We ran DD-r²SCAN on interstitial O in α-quartz SiO2 (P3221) (in its lowest form at each charge) (remark: the supercell may bias an open shell's anisotropy; not checked against measurements) and found that its linear strain dependence of the formation energy under in-plane biaxial tension on (001), defect charge -1, Fermi level pinned at the valence band edge is -31 meV/%, its rate of change of the formation energy with uniaxial-stress tensile strain along [100], q = -1, Fermi energy at the valence band edge, lowest value over orientations is -39 meV/% and its maximum strain derivative of the defect formation energy over orientations, uniaxial tension along [100], charge state -1, Fermi level at the VBM is 13 meV/%.

When a sodium atom occupying an aluminum lattice site in alpha-Al$_2$O$_3$ (R$\bar{3}$c, rhombohedral) (lowest-energy configuration for each charge state) is calculated with DD-r²SCAN (remark: the supercell may bias an open shell's anisotropy; not checked against measurements), the formation energy sensitivity to equibiaxial tensile strain in the (001) plane for the defect with charge 0, ∂E$_{form}$/∂ε is -231 meV/%, the strain derivative of the defect formation energy for uniaxial stress along [100] (tensile strain positive), charge state 0, minimum over defect orientations is -103 meV/% and the dE_f/dε for uniaxial stress ∥ [100] (ε > 0 in tension, q = 0, max. over orientations) is -57 meV/%.

We ran r2SCAN on C on O's site in HfO2 (Pca21) (in its lowest form at each charge) (remark: the supercell may bias an open shell's anisotropy; not checked against measurements) and found that its linear strain dependence of the formation energy under in-plane biaxial tension on (001), defect charge -1, Fermi level pinned at the valence band edge is -160 meV/% and its dE_f/dε (uniaxial stress ∥ [100], tensile ε > 0, q = -1, E$_F$ = E$_{VBM}$) is -40 meV/%.

We ran r2SCAN on tantalum at an interstitial site in β-Si$_3$N$_4$ (lowest-energy configuration for each charge state) (remark: the supercell may bias an open shell's anisotropy; not checked against measurements) and found that its formation energy sensitivity to equibiaxial tensile strain in the (001) plane for the defect with charge 0, ∂E$_{form}$/∂ε is 55 meV/% and its strain coefficient of the formation energy for uniaxial stress along [100], tension positive, charge state q = 0 is 16 meV/%.